Calculated properties

At the r2SCAN+rVV10 level, CsSm2CuSe4 [No. 63] (300 K) shows a phonon thermal conductivity in the a direction inside one 100 nm grain of 2.3 W/(m K), a lattice thermal conductivity along the b axis within a single 100 nm grain of 1.1 W/(m K) and a grain-interior phonon thermal conductivity parallel to c at 100 nm grain size of 1.2 W/(m K).